Calculated properties

Calculations on rhombohedral RuPtAl₄ (R-3m, no. 166) with hybrid DFT (HSE06) yield a density of states within about 0.4 eV of the Fermi level of 0.379 states/eV per atom.
Calculations on monoclinic Au₂Ag₃ (C2/m, no. 12) with DFT (PBEsol) yield an elastic Debye temperature of 203.7 K.
Calculations on Na substituting for Ca (Na_Ca) in cubic CaGa₂O₄ (calcium gallate) (Fd-3m, no. 227) (1 in 4) with r2SCAN+D3(BJ)-ATM yield a net spin moment of the cell of 1 μB and a largest spin moment on one atom of 0.210 μB.
With DFT (r2SCAN), we obtain for a neutral Ru-on-Th antisite in ThRuSi3 (I4mm) (25-atom cell) a mean outward shift of the defect site's first shell of neighbours of -0.010 Å and a largest shift of a host atom of 0.225 Å.
Calculations on rhombohedral Mn₂Bi₃ (R-3c, no. 167) with hybrid DFT (HSE06) yield a theoretical band gap of 0.0 eV.
Calculations on a neutral Sn-on-Zn antisite (Sn_Zn) in trigonal BaCaZn₂Sn₂ (P-3m1, no. 164) (24-atom cell, from the pure elements) with hybrid DFT (HSE06) (remark: doubtful: it includes the strain energy of another functional's geometry) yield a formation energy of 0.5 eV.
With hybrid DFT (HSE06), we obtain for Bi substituting for Sn (Bi_Sn) in tetragonal SnGe₂N₄ (I-42d, no. 122) (1 in 4) (remark: doubtful: the moment doesn't fit the electron count, so bands are partly filled on this k-mesh) a theoretical widest gap near the Fermi level of 0.592 eV, a theoretical gap between filled and empty levels of 0.000 eV, a net spin moment of the cell of 0.750 μB and a largest spin moment on one atom of 0.131 μB.
Calculations on RuNi2Pt2Pd (I-4m2) with DFT (r2SCAN) (remark: doubtful) yield an elastic Debye temperature of 348.2 K.
Calculations on BaNi2Si (P63/mmc) with r2SCAN+rVV10 yield a formation energy of -0.4 eV/atom.
With optB88-vdW, we obtain for a sheet of Bi₂Sb₂S₃Te₃ a theoretical widest gap near the Fermi level of 0.736 eV and a theoretical gap between filled and empty levels of 0.736 eV.
With evGW@r2SCAN, we obtain for orthorhombic CoPTe (Pbca, no. 61) a theoretical band gap of 1.0 eV.
Calculations on tetragonal RuAl₂ (I4/mmm, no. 139) with PBEsol+DMFT yield a largest lasting moment of a d shell in the paramagnet of 0.054 μB, a largest instantaneous moment of a d shell of 1.383 μB and a mass enhancement of the quasiparticles of 1.094.
With MACE-MPA-0+D3(BJ) (machine-learned potential), we obtain for an alpha-uranium(VI) oxide(10-10) slab (P-3m1, no. 164) (9.8 Å film) a surface energy of 0.7 J/m2.
With DFT (r2SCAN), we obtain for a cubic YPdAuIn(110) slab (F-43m, no. 216) (7.2 Å film) a density of states within about 0.2 eV of the Fermi level of 0.440 states/eV per atom.
Calculations on Re substituting for Ta (Re_Ta) in trirutile Ta₂VO₆ (1 in 8) with DFT (r2SCAN) (remark: not the ground state; doubtful: the run may have ended in a false, metastable or unconverged electronic or spin state) yield a net spin moment of the cell of 12 μB and a largest spin moment on one atom of 2.157 μB.
Calculations on rhombohedral Pb₂CdSn₂S₅ (R-3m, no. 166) with DFT (r2SCAN) yield a hole mass (harmonic mean over directions) of 0.222 m_e.
With DFT (r2SCAN), we obtain for the (11-20) surface of BaHfAs2 (P63/mmc) (8.0 Å film) a mean distance to the nearest neighbour of 2.759 Å, a distance between the film's outermost nuclei of 6.750 Å and a shortest distance between two atoms of 2.560 Å.
With DFT (PBEsol), we obtain for trigonal TaW₄Mo (P-3m1, no. 164) a density of states within about 0.2 eV of the Fermi level of 0.376 states/eV per atom, a shear modulus (Hill average) of 140.9 GPa, a Young's modulus (Hill average) of 365.5 GPa, an elastic constant C11 of 479.7 GPa, an elastic constant C12 of 202.1 GPa and an elastic constant C13 of 214.4 GPa.
With DFT (PBEsol), we obtain for monoclinic Rh₂As₂TeSe (P2₁, no. 4) a hole mass (harmonic mean over directions) of 0.297 m_e, a shear modulus (Hill average) of 83.15 GPa, a Young's modulus (Hill average) of 209.0 GPa, a highest zone-centre vibration of the computed cell of 271.6 cm⁻¹, an energy of mixing from RhAsTe and RhAsSe in the P213 structure of 23.76 meV/atom and a Poisson's ratio (Hill average) of 0.257.
Calculations on cubic ZrNH (F-43m, no. 216) with DFT (r2SCAN) yield a lattice constant a of 5.006 Å.
With DFT (PBEsol), we obtain for In2SnSiO6 (P31m) an onset of strong absorption (10 per μm) of 3.101 eV, a reflectance at 589 nm of 15.16 %, a refractive index at 589 nm of 2.245, an extinction coefficient at 589 nm of 0.234, a refractive index at 193 nm of 1.906 and an extinction coefficient at 193 nm of 0.825.
Calculations on a neutral In-on-Au antisite (next to 1 Au, 1 In and 6 Sn) in Au2InSn3 (P-6m2) (36-atom cell, from the pure elements) with DFT (PBEsol) (remark: doubtful) yield a formation energy of 0.5 eV.
Calculations on tetragonal Ga₂GeBi (I-42d, no. 122) with hybrid DFT (HSE06) yield a density of states within about 0.2 eV of the Fermi level of 0.443 states/eV per atom.
Calculations on the (11-20) surface of NbV2C2 (R-3m) (7.5 Å film) with DFT-LDA (remark: doubtful: it includes the strain energy of another functional's geometry) yield a surface energy of 3.7 J/m2.
With revTPSS, we obtain for orthorhombic Na₃AsS₄ (sodium thioarsenate) (Pmn2₁, no. 31) a median energy of the optical transitions of 6.685 eV.
Calculations on the (101) surface of L10 AuCu (P4/mmm) (19.9 Å film) with r2SCAN+SOC (remark: doubtful: it includes the strain energy of another functional's geometry) yield a surface energy of 1.1 J/m2.
Calculations on Cd substituting for In (Cd_In) in trigonal Ni₃AuInBi (P3m1, no. 156) (1 in 6) with DFT (r2SCAN) yield a substitution energy of 0.2 eV.
With DFT (PBEsol), we obtain for the (11-20) surface of MgCdSeTe (R3m) (4.4 Å film) a theoretical band gap of 2.5 eV.
Calculations on Cs2RuF2I2Br2 (Fmmm) with DFT (r2SCAN) (remark: doubtful: the cell and its end members may not have kept one structure) yield an energy of mixing from Cs2RuF2Br4 and Cs2RuF2I4 in the I4/mmm structure of 0.439 meV/atom.
Calculations on cubic Sr₂TaRuO₆ (Fm-3m, no. 225) with WC yield a density of states within about 0.4 eV of the Fermi level of 0.373 states/eV per atom, a spin polarisation near the Fermi level of -35.34 % and a largest spin moment on one atom of 0.642 μB.
With r2SCAN+rVV10, we obtain for a hexagonal Mg₂NiSi(10-10) slab (P6₃/mmc, no. 194) (7.1 Å film) (remark: doubtful: it includes the strain energy of another functional's geometry) a surface energy of 1.6 J/m2.
With r2SCAN+rVV10, we obtain for a neutral missing F atom (v_F) (site 3 of 3) in orthorhombic Mn₃ZnF₈ (C222, no. 21) (36-atom cell) (remark: not the ground state) a net spin moment of the cell of 44 μB and a largest spin moment on one atom of 4.437 μB.